First-principles data

Calculations on Mg-site Bi in tetragonal MgGeP2 in I-42d, No. 122 (1 in every 10 substituted) with optB86b-vdW (remark: doubtful: it includes the strain energy of another functional's geometry) yield a substitution energy E_sub of 3.08 eV.
Calculations on orthorhombic Nb2SbO7F in Cmmm, No. 65 with SCAN+rVV10 yield a formation energy per atom of -2.63 eV/atom.